DFT results

At the HSE06 on r2SCAN geometries level, amorphous La2O3 with one added Rh atom (in the 0 charge state, mean over the most stable site of each cell) (remark: not checked against measurements; a learned potential made the glass; the glass settled further in some cells; an electronic state is unsure) shows a solution energy relative to an isolated Rh atom of -2.89 eV.